DFT results

## Sc$_{6}$InS$_{3}$ (space group P2$_{1}$/m, no. 11)
DFT (r2SCAN) results
ρ$_{calc}$: 3.86 g/cm^3
decomposition energy ΔE$_{d}$ (compound minus competing phases): 94 meV/atom
cohesive energy E$_{c}$: 4.88 eV/atom
DOS at the Fermi level: 0.57 per eV per atom

## AgI$_{2}$ (space group C2/m, no. 12)
r2SCAN+rVV10 results
ρ$_{calc}$: 5.95 g/cm^3
cohesive energy E$_{c}$: 2.18 eV/atom
DOS at the Fermi level: 0.55 per eV per atom

## Rb$_{4}$OCl$_{2}$ (space group I$\bar{4}$2d, no. 122)
r2SCAN+rVV10 results
ρ$_{calc}$: 3.52 g/cm^3
decomposition energy ΔE$_{d}$ (compound minus competing phases): 37 meV/atom
cohesive energy E$_{c}$: 3.01 eV/atom

## Sc$_{2}$Pt$_{4}$GaGe (space group Amm2, no. 38)
DFT (r2SCAN) results
ρ$_{calc}$: 12.69 g/cm^3
decomposition energy ΔE$_{d}$ (compound minus competing phases): 5 meV/atom
cohesive energy E$_{c}$: 5.77 eV/atom
DOS at the Fermi level: 0.28 per eV per atom

## monoclinic CoSb2 (space group P21/c)
r2SCAN+rVV10 results
ρ$_{calc}$: 8.44 g/cm^3
decomposition energy ΔE$_{d}$ (compound minus competing phases): 21 meV/atom
cohesive energy E$_{c}$: 3.64 eV/atom
DOS at the Fermi level: 0.10 per eV per atom
experiment: density = 8.34 g/cm³ (300 K)

## CaAuO$_{2}$ (space group C2/m, no. 12)
DFT (r2SCAN) results
ρ$_{calc}$: 7.95 g/cm^3
decomposition energy ΔE$_{d}$ (compound minus competing phases): 84 meV/atom
cohesive energy E$_{c}$: 4.51 eV/atom

## Ta2Fe3Ga (space group P63/mmc)
DFT (r2SCAN) results
ρ$_{calc}$: 12.17 g/cm^3
decomposition energy ΔE$_{d}$ (compound minus competing phases): -40 meV/atom
cohesive energy E$_{c}$: 5.65 eV/atom
DOS at the Fermi level: 0.67 per eV per atom

## MgTi$_{3}$Ni$_{4}$ (space group R$\bar{3}$m, no. 166)
DFT (r2SCAN) results
ρ$_{calc}$: 6.20 g/cm^3
decomposition energy ΔE$_{d}$ (compound minus competing phases): 45 meV/atom
cohesive energy E$_{c}$: 4.62 eV/atom
DOS at the Fermi level: 0.75 per eV per atom

## CaNi2Sn (space group P63/mmc)
DFT (r2SCAN) results
ρ$_{calc}$: 5.82 g/cm^3
decomposition energy ΔE$_{d}$ (compound minus competing phases): 49 meV/atom
cohesive energy E$_{c}$: 3.97 eV/atom
DOS at the Fermi level: 0.53 per eV per atom

## MgNi$_{3}$Si$_{2}$ (space group Imm2, no. 44)
DFT (r2SCAN) results
ρ$_{calc}$: 5.52 g/cm^3
decomposition energy ΔE$_{d}$ (compound minus competing phases): 16 meV/atom
cohesive energy E$_{c}$: 4.65 eV/atom
DOS at the Fermi level: 0.27 per eV per atom

## SmCuO2 (space group R-3m)
r2SCAN+U+rVV10 results
ρ$_{calc}$: 6.24 g/cm^3
decomposition energy ΔE$_{d}$ (compound minus competing phases): 48 meV/atom

## RbAlSiO4 (space group Pna21)
DFT (r2SCAN) results
ρ$_{calc}$: 3.16 g/cm^3
decomposition energy ΔE$_{d}$ (compound minus competing phases): -49 meV/atom
cohesive energy E$_{c}$: 5.93 eV/atom
experiment: density = 3.14 g/cm³

## Hf$_{2}$Zr$_{2}$O (space group P$\bar{3}$m1, no. 164)
DFT (r2SCAN) results
ρ$_{calc}$: 9.87 g/cm^3
decomposition energy ΔE$_{d}$ (compound minus competing phases): 106 meV/atom
cohesive energy E$_{c}$: 6.50 eV/atom
DOS at the Fermi level: 0.72 per eV per atom

## orthorhombic Ca2Si (space group Pnma)
DFT (r2SCAN) results
ρ$_{calc}$: 2.18 g/cm^3
decomposition energy ΔE$_{d}$ (compound minus competing phases): -43 meV/atom
cohesive energy E$_{c}$: 3.49 eV/atom
experiment: density = 2.12 g/cm³ (X-ray)

## Ga$_{4}$SnSe$_{7}$ (space group Pc, no. 7)
r2SCAN+rVV10 results
ρ$_{calc}$: 4.97 g/cm^3
decomposition energy ΔE$_{d}$ (compound minus competing phases): -4 meV/atom
cohesive energy E$_{c}$: 3.52 eV/atom
experiment: density = 5.009 g/cm³ (monoclinic, single crystal, X-ray density)

## BaSb$_{2}$O$_{6}$ (space group P$\bar{3}$1m, no. 162)
DFT (r2SCAN) results
ρ$_{calc}$: 5.56 g/cm^3
decomposition energy ΔE$_{d}$ (compound minus competing phases): -155 meV/atom
cohesive energy E$_{c}$: 4.76 eV/atom